DFT results

crystal	symmetry	functional	field gradient Vzz (Sb) [×10²¹ V/m²]	field gradient's asymmetry (Sb)	quadrupole coupling size (Sb) [MHz]	highest NQR line (Sb) [MHz]	field gradient Vzz (As) [×10²¹ V/m²]	field gradient's asymmetry (As)
Sc4SbAsSe2	#10	r2SCAN	1.12	0.87	14.7	3.97	0.60	0.29